## Be₃ZnCd₂Se₃Te₃ (P31m)
HSE06 results
remark: doubtful: it includes the strain energy of another functional's geometry
energy of mixing from BeCdSeTe and BeZnSeTe in the P3m1 structure: -1.549 meV/atom